Simulation summary

We ran PET-OMat-S (machine-learned potential) on BiNbO4 in P-1 (under biaxial strain of -0.5% in the (010) plane) and found that its energy difference ΔE with respect to the unstrained lattice is 0.381 meV/atom and its ⟨σ∥⟩ (tension positive) is -0.832 GPa.

When YPd6Sb in P4/mmm (uniaxial [001] strain of -1.2%) is calculated with PET-MAD-S 1.6 (machine-learned potential), the energy difference ΔE with respect to the unstrained lattice is 0.786 meV/atom and the stress along the uniaxial loading direction (positive for tension) is -1.273 GPa.

When orthorhombic tridymite (SiO2) in C2221 (under biaxial strain of +2.4% in the (010) plane) is calculated with non-SCC DFTB (tight binding), the energy difference ΔE with respect to the unstrained lattice is 1.251 meV/atom and the ⟨σ∥⟩ (tension positive) is 0.569 GPa.

We ran PET-OMAD-S (machine-learned potential) on Ga2Mg5Bi in I4/mmm (+1.6% biaxial strain in the (001) plane) and found that its energy difference ΔE with respect to the unstrained lattice is 1.669 meV/atom and its ⟨σ∥⟩ (tension positive) is 0.744 GPa.

When Li6TaBiO8 in Fmm2 (-2% uniaxial strain along [010]) is calculated with r2SCAN+SOC, the energy difference ΔE with respect to the unstrained lattice is 1.815 meV/atom and the stress along the uniaxial loading direction (positive for tension) is -3.056 GPa.

When Hf2TiRu in P4/mmm (+1.5% biaxial strain in the (001) plane) is calculated with DFT (r2SCAN) (remark: doubtful), the energy difference ΔE with respect to the unstrained lattice is 6.485 meV/atom.

We ran SevenNet-l3i5 (machine-learned potential) on Cd2AuZn3 in R-3m (-1% biaxial strain in the (0001) plane) and found that its energy difference ΔE with respect to the unstrained lattice is 0.496 meV/atom and its ⟨σ∥⟩ (tension positive) is -0.436 GPa.

When YAuOS in Cmme (+2% equibiaxial strain in (001), other strain components zero) is calculated with DFT (PBEsol), the energy difference ΔE with respect to the unstrained lattice is 9.118 meV/atom and the ⟨σ∥⟩ (tension positive) is 4.250 GPa.

We ran DFT (LDA) on Tl2SnCl6 in Fm-3m (under biaxial strain of +1.5% in the (001) plane) and found that its energy difference ΔE with respect to the unstrained lattice is 0.758 meV/atom and its ⟨σ∥⟩ (tension positive) is 0.483 GPa.

When rock-salt GaTe in Fm-3m (uniaxial [110] strain of +0.5%) is calculated with PET-OMat-S (machine-learned potential), the energy difference ΔE with respect to the unstrained lattice is 0.047 meV/atom and the stress along the uniaxial loading direction (positive for tension) is 0.136 GPa.

When ordered In0.6Ga0.4As in C2 (+2.4% equibiaxial strain in (100), other strain components zero) is calculated with PET-OMat-S (machine-learned potential), the energy difference ΔE with respect to the unstrained lattice is 11.25 meV/atom and the ⟨σ∥⟩ (tension positive) is 2.610 GPa.

We ran CHGNet 0.3.0 (machine-learned potential) on HfAg in P4/nmm (under +0.75% shear between [100] and [001]) and found that its energy difference ΔE with respect to the unstrained lattice is 0.151 meV/atom and its stress in shear is 0.325 GPa.

We ran r2SCAN+D3(BJ) on LiYBr4 in P2/m (uniaxial [010] strain of +2%) and found that its energy difference ΔE with respect to the unstrained lattice is 1.516 meV/atom and its stress along the uniaxial loading direction (positive for tension) is 0.811 GPa.

When Fe5Co2Ni in Cmm2 (uniaxial [100] strain of -2%) is calculated with PET-OMat-S (machine-learned potential), the energy difference ΔE with respect to the unstrained lattice is 1.060 meV/atom and the stress along the uniaxial loading direction (positive for tension) is -1.545 GPa.

When COS in R3m (-1% biaxial strain in the (10-10) plane) is calculated with rVV10, the energy difference ΔE with respect to the unstrained lattice is 0.332 meV/atom and the ⟨σ∥⟩ (tension positive) is -0.268 GPa.

We ran PET-MAD-S 1.6 (machine-learned potential) on Ba2CuNi3P8 in P-4m2 (uniaxial [110] strain of -1.2%) and found that its energy difference ΔE with respect to the unstrained lattice is 1.016 meV/atom and its stress along the uniaxial loading direction (positive for tension) is -1.516 GPa.